DFT results

With DD-PBE0 on HSE06 geometries, we obtain for the C$_{Ge}$–V$_{Ge}$ center in Ge (at the measured lattice, charge -2, spin 1, about Cs symmetry, nucleus: Ge with 4 Ge at 2.44 to 2.48 Å, 3.55 Å from the atom with the most spin) (remark: the isotropic part lacks core polarization) an isotropic hyperfine coupling A$_{iso}$ of the ⁷³Ge nucleus of -4.71 MHz and a ⁷³Ge axial hyperfine parameter b (defined by A∥ = a + 2b) of -1.13 MHz.
Calculations on Mn$_{Si}$ in zinc-blende Si$_{0.5}$Ge$_{0.5}$ (an ordered alloy, charge -1, spin 2, about Cs symmetry, nucleus: Ge with 3 Si at 2.37 to 2.38 Å and 1 Mn at 2.46 Å, 2.46 Å from the atom with the most spin) with HSE06 hybrid DFT (remark: may be spin-contaminated; the isotropic part lacks core polarization) yield an isotropic hyperfine coupling A$_{iso}$ of the ⁷³Ge nucleus of 5.05 MHz and a ⁷³Ge axial hyperfine parameter b (defined by A∥ = a + 2b) of -0.11 MHz.